{"compound": "Ga2SeS2", "space_group": "R3m", "method": "r2SCAN+rVV10", "net magnetic moment [μB per atom]": 0.00}
{"compound": "Li3MgZn2As3", "space_group": "Imm2, orthorhombic", "method": "r2SCANh", "net magnetic moment [μB per atom]": 0.00}
{"compound": "Mg4Cr3O13", "space_group": "I-42m, tetragonal", "method": "GGA-PBE", "net magnetic moment [μB per atom]": 0.00}
{"compound": "Cs2Ag2GeTe4", "space_group": "Ibam, orthorhombic", "method": "r2SCAN+rVV10", "net magnetic moment [μB per atom]": 0.00}
{"compound": "TaCI", "space_group": "C2/m", "method": "r2SCAN+rVV10", "net magnetic moment [μB per atom]": 0.00}
{"compound": "LiBe4B3N6", "space_group": "P-3m1", "method": "r²SCAN", "net magnetic moment [μB per atom]": 0.00}
{"compound": "SrMn3O6", "space_group": "R3", "method": "r²SCAN", "remark": "the magnetic order is undecided", "net magnetic moment [μB per atom]": 0.10}
{"compound": "RuPtGa2", "space_group": "Fm-3m, cubic", "method": "r²SCAN", "net magnetic moment [μB per atom]": 0.00}